| compound | space group | case | functional | remark | result |
|---|---|---|---|---|---|
| pristine (001) facet of C54-type TiSi<sub>2</sub> | - | F atom (bonded to Si and Ti of the surface) of reacted WF6 (split into F4W (on Si and Ti), F (on Si and Ti) and F (on Ti)), areal coverage of 0.64 per square nanometer | PBEsol ΔSCF on r2SCAN+rVV10 geometries | not checked against measurements; the thin slab distorts; the surface is metastable, as it has a lower form; other products may be lower | F 1s BE shift (after adding the work function of the surface without adsorbates, reference: F attached to W in WF<sub>6</sub> vapor) -3.67 eV |
| the reaction Ru(EtCp)2* → Ru(cyclo[C(CHCH3)CHCHCHCH])(EtCp)* + H* on Ru/Si-terminated CsCl-type RuSi(110) | - | - | rev-vdW-DF2 | this method puts whole depositions too far uphill | ΔE<sub>r</sub> (each adsorbed species calculated separately) 0.26 eV |
| solid HfF<sub>4</sub> | C2/c | etch reaction HfF4(s) + H(Me2amd)(g) → HfF3(Me2amd)(g) + HF(g) (Me2amd = N,N'-dimethylacetamidinate) | HSE06-D3(BJ)//r2SCAN+rVV10 | only r2SCAN+rVV10 has a lab check's verdict | overall energy of reaction per atom etched 2.52 eV |
| Al<sub>4</sub>Ca | #139 | V<sub>Ca</sub> | RPBE + defect scattering theory | not checked against measurements | average residual resistivity per at.% over crystal directions, dilute limit 5.05 μΩ cm per at.% |
| polycrystalline RhAl conductor line in the CsCl structure with a 1 nm nonconducting liner | - | trench twice as deep as wide, 295 K, diffuse walls, no grain boundaries | r2SCAN + a Boltzmann-Landauer line model | not checked against measurements; some of the line model's inputs missed their lab checks | interconnect line resistance per unit length, trench width 12 nm 755 Ω/μm |
| interstitial Mo in amorphous Ga<sub>2</sub>O<sub>3</sub> | - | +4 charge state, average over supercells | r2SCAN+rVV10 on r2SCAN geometries | not checked against measurements; a learned potential made the glass; a saddle is unconfirmed; a lower path may be missing | migration barrier over 10 Å from the lowest-energy site 5.26 eV |
| pristine molybdenum (110) substrate | - | Zn atom (bonded to 4 Mo of the surface) of the adsorbed product of the step ZnEt* → Zn* + Et* (earlier: ZnEt2 dissociates at its bond to Et), areal coverage of 0.89 per square nanometer | r2SCAN on r2SCAN+rVV10 geometries | the product may have lower forms | Bader atomic charge q(Zn) in the electronic ground state -0.18 e; Q<sub>Bader</sub> of Zn (final state, incl. core-hole charge) -0.13 e; screening electrons gained by the adsorbate with the core hole (Bader count, which overstates charge transfer) 0.93 |
| the reaction CCH2CH2C* + O* → CCH2CHC* + OH* on Ru(0001) | - | - | harmonic transition-state theory on r2SCAN+rVV10//rev-vdW-DF2 | the same calculation in rev-vdW-DF2 missed its lab check on barriers | log10 of the site-normalized forward rate constant in s⁻¹ at unit coverages, 200 °C -3.2; log10 of the site-normalized forward rate constant in s⁻¹ at unit coverages, 300 °C -0.4; log10 of the site-normalized forward rate constant in s⁻¹ at unit coverages, 400 °C 1.5; log₁₀(k_−1/s⁻¹), reverse step, per site with θ = 1 for each reacting adsorbate, T = 300 °C 3.5 |